r2SCAN predicts that BeTe (F-43m, no. 216) (under uniaxial tension along [111], all other stress components relaxed) (remark: not checked against measurements) has an engineering tensile strain at peak stress of 12.5 %.